Computed values

At the RPBE//rev-vdW-DF2 level, the reaction Mo(cyclo[CCHCHCHCH])(Cp)* → Mo(Cp)* + cyclo[CCHCHCHCH]* on Si-terminated Mo3Si(110) (remark: this method puts whole depositions too far uphill) shows a ΔEr (each adsorbed species calculated separately) of -0.36 eV.

According to PBEsol, antipolar orthorhombic (Pbca) HfO2 with Ce on 12.5% of the cation sites, with the dopants filling adjacent cation planes in turn, normal to the polar phase's a axis (σ = 0, Hf28Ce4O64 supercell) (remark: not checked against measurements) has a theoretical energy gap (counting any defect levels) of 2.06 eV.

At the HSE06 (relaxed in HSE06) level, hydrogen interstitial defect in amorphous In-Ga-Zn oxide of metal composition In:Ga:Zn = 1:1:4 (structure 5, 156 atoms per cell) (remark: a learned potential made the glass; the activation energy is too high, to judge by measurements) shows a long-range migration barrier from the lowest-energy site, charge state +1 of 1.46 eV.

According to transition-state theory on rev-vdW-DF2//r²SCAN+rVV10, the reaction Hf(NMe2)4 → C8H23HfN4* + H* (by C-H scission; Hf(NMe2)4 = tetrakis(dimethylamido)hafnium) at a full inhibitor layer of acetylacetone (enol) (bound by Hacac → C5H7O2* + ½ H2; 2.4 per nm²) on pristine Pt(111) (in-plane cell area 1.67 nm², pressure of the gas 10 Pa) (remark: not checked against measurements; assumes that the H is carried off; with estimated vibrations) has a log10 of the net turnover frequency in s⁻¹ at 150 °C, neglecting competing reactions of -4.6, a log10 of the net turnover frequency in s⁻¹ at 250 °C, neglecting competing reactions of -4.9 and a log10 of the net turnover frequency in s⁻¹ at 350 °C, neglecting competing reactions of -5.0.

According to LAK with a full core hole on r²SCAN geometries, an O atom (neighbours Ga at 1.86 Å (which has 4 O), Zn at 1.94 Å (4 O), Zn at 2.06 Å (4 O), Zn at 2.09 Å (5 O); 2.32 Å from the defect) at an O vacancy (charge +2; the missing O was bonded to 1 In and 3 Zn; nearest metals Zn at 2.1 Å, In at 2.2 Å, Zn at 2.7 Å, Zn at 2.8 Å and Ga at 3.3 Å) in InGaZnO4 in a low-density amorphous state at 5.53 g/cm³ (spectrum broadened by 1 eV, photon energies calibrated using the experimental ZnO peak) (remark: not checked against measurements; a learned potential made the glass) has an O K-edge absorption cross section at the 1st of 2 peaks of 1.15 Mb and an O K-edge XAS peak cross-section (peak 2 of 2) of 0.51 Mb.

At the CCSD(T)//ωB97X-D3(BJ) level, the gas-phase dissociative electron attachment e⁻ + SnMe(CF3) → SnMe + CF3⁻ (remark: not checked against measurements) shows a thermodynamic threshold (T = 0 K) of 0.74 eV.

According to r²SCAN+rVV10, SiMe3Cl adsorbed on fluorinated bixbyite In2O3(111), with 3.4 bridging F per nm² (not dissociated, surface concentration 0.56E14 cm-2) (remark: at best metastable, as a reacted form is lower in r2SCAN+rVV10) has a slab deformation energy of 0.07 eV, an adsorbate deformation energy of 0.08 eV, an adsorbate-surface interaction energy relative to the deformed fragments of -1.08 eV and a nonlocal vdW term of the adsorption energy of -0.38 eV.

At the LAK with a full core hole on r²SCAN geometries level, an O atom (neighbours Ga at 1.87 Å (which has 4 O), Ga at 1.97 Å (5 O), Zn at 2.00 Å (4 O), In at 2.63 Å (6 O)) in a-In–Ga–Zn–O with cation ratio In:Ga:Zn = 3:1:2 (pristine, quenched model 4, 1 eV broadening, energies calibrated against the measured ZnO peak) (remark: such values missed their lab check; a learned potential made the glass) shows an O K-edge absorption threshold (taken at a cross-section of 0.25 Mb) of 532.50 eV, an absorption-weighted mean photon energy ⟨E⟩ at the O K edge from 528 to 548 eV of 538.79 eV, an O K-edge XAS peak position (1st of 2 peaks) of 534.6 eV and an O K-edge absorption peak energy (2nd of 2 peaks) of 538.2 eV.

At the PBEsol level, a one-monolayer-thick NbOI2 nanosheet adopting the NbOI2 structure type (biaxially strained by -2%, initialized in a polar state and then relaxed) (remark: the same calculation in r2SCAN+rVV10 missed its lab check; it has no polar well) shows a polar displacement of the metals along the metal-oxygen chain axis of 0.000 Å.

At the r2SCAN level, cleavage on the (01-12) plane of AlN (P6_3mc, No. 186) (wurtzite structure, a corrugated cut whose sides interlock by 0.61 Å, with N outermost on both sides) (remark: may depend on the slab's thickness; this cut was chosen for its relaxed work, and a flat one may break fewer bonds) shows a largest site magnetic moment with the two halves moved rigidly far apart of 0.83 μ_B.

At the scalar-relativistic MP2 level, a neutral La atom interacting with a neutral Tl atom in vacuum (pair energy minus the sum of the isolated-atom energies, lowest state found) (remark: not checked against measurements; less sure, as one determinant describes the pair poorly) shows a potential energy of interaction with the atoms 0.7 Å apart of 1552.6 eV.

At the r2SCAN level, an O atom (bonded to 1 In and 2 Ga; 2.87 Å from the defect) at an O vacancy (charge 0; the missing O was bonded to 1 In, 1 Ga and 2 Zn; nearest metals Ga at 1.7 Å, Zn at 1.9 Å, Zn at 2.0 Å, In at 2.9 Å and Ga at 3.2 Å) in a-In–Ga–Zn–O with cation ratio In:Ga:Zn = 4:2:3 (remark: such values missed their lab check; a learned potential made the glass) shows an oxygen-17 quadrupolar coupling C_Q of 4.95 MHz and a η (EFG) of 0.53.